Computed values

With DFT (r2SCAN), we obtain for a HfSi2/Si(100) stack, with H segregation an interfacial energy per unit area (γ_int) of 1.14 J m-2.
With r²SCAN+rVV10, we obtain for B1 NdS(100) on top of cubic NiAl(110) an ideal work of separation of 1.75 J m-2, a shortest distance across the interface of 2.76 Å and a contact potential difference of -2.47 eV.
With r²SCAN+rVV10, we obtain for a Cu3Au(111) coating on Sr-terminated SrVO3(001) an ideal work of separation of 1.10 J m-2, an adhesion work (no more than twice the surface energy of the metal) of 1.10 J m-2 and a wetting angle of 109 deg.
Calculations on Cmce LaOS(111) on I4122 CdAs2(100) with r²SCAN+rVV10 yield an ideal work of separation of 0.90 J m-2, a shortest distance across the interface of 2.18 Å and an interface dipole potential step ΔV of -1.35 eV.
With r²SCAN+rVV10 with HSE06 band edges, we obtain for the orthorhombic CuTe(001)/monoclinic La2SiO5(10-1) contact (remark: this method failed a lab check: a barrier's change between two metals on one substrate) an n-SBH of 3.84 eV and a p-SBH of 2.40 eV.
Calculations on the AgNbO3/KNbxSb1−xO3 (x = 0.5) interface grown on SrTiO3(001) with a dielectric-dependent hybrid with spin–orbit coupling (remark: this method failed a lab check: barrier for electrons) yield a barrier height for electrons going from AgNbO3 to KNb0.5Sb0.5O3 of 1.393 eV.
With r²SCAN+rVV10, we obtain for monoclinic ZrSe3(001) on top of monoclinic Al2O3(100) an ideal work of separation of 0.33 J m-2, a shortest distance across the interface of 3.25 Å and an interface dipole potential step ΔV of -0.19 eV.
With r²SCAN+rVV10 with HSE06 band edges, we obtain for a Pt(001) coating on Zr-terminated SrZrO3(101) an n-SBH of 2.70 eV.